Computed values

[DFT-HSE06] Zr substituting for W in free-standing monolayer 2H-WSe2 (remark: not checked against measurements): formation energy when neutral (from hcp Zr and bcc W) = -0.98 eV